Y(0001) on SnO2(100) (rutile structure); r²SCAN+rVV10 (remark: the interface didn't stay intact; this method failed its lab check); work of separation W_sep: 6.03 J m⁻²; W_adh (upper limit 2 × metal surface energy): 2.42 J m⁻²; wetting angle: 0 °
tetragonal TaP (103)/monoclinic Y₂Si₂O₇ (110) stack; r²SCAN+rVV10 (remark: this method failed a lab check: work of separation); work of separation W_sep: 0.79 J m⁻²
a-Sr₀.₈Nb₀.₂O₁.₃/4H-SiC stack; r²SCAN with hybrid band edges (remark: a learned potential made the glass); valence-band offset ΔEv (barrier for holes from 4H-SiC into Sr₀.₈Nb₀.₂O₁.₃): 2.236 eV
ScAu on H-terminated diamond(110); r²SCAN with HSE06 band edges (remark: this method failed its lab check); Ec − EF at the interface: 4.72 eV; EF − Ev at the interface: 0.58 eV